DFT results

r2SCAN predicts that the Ni_Cu + C_i defect complex in cubic Cu (No. 225) (108-site supercell, 4.03 Å apart, sharing 1 host neighbour, C beside 6 Cu) has a local magnetic moment on Ni of 0.00 Bohr magnetons and a local magnetic moment on C of 0.00 Bohr magnetons.